First-principles data

| Formula | Case | Theory | Remark | Result |
|---|---|---|---|---|
| thin melt-quenched SiO2 liner on CsCl-type RhAl(110) | layer of 39 atoms per nm², mean of 2 samples, 100 Å² surface cell | r²SCAN | not checked against measurements; a learned potential made the layer; a wider cell would probably scatter more | k∥-conserving fraction of electron reflection 0.82; electron interband reflection coefficient 0.12 |
| InGaZnO4 in the amorphous phase | O atom (bonded to 1 In, 1 Ga and 1 Zn; 3.24 Å from the defect) at an O vacancy holding one H (charge -1; as H on metal; the missing O was bonded to 2 Ga and 1 Zn; nearest metals Ga at 1.9 Å, Zn at 2.5 Å, Ga at 2.9 Å, Ga at 3.1 Å and In at 3.6 Å) | r²SCAN | not checked against measurements; a learned potential made the glass; metals trap two of the electrons, and in HSE06 such forms are almost never as stable as charge +1; includes a lasting rearrangement of the glass; without the cell's charged background, about 0.2 eV higher per unit of positive charge; with the core hole its sign may differ | initial-state chemical shift of the O 1s binding energy from its mean in the defect-free film 0.17 eV; O 1s BE shift (initial state only, same atom, defective minus pristine) -0.04 eV |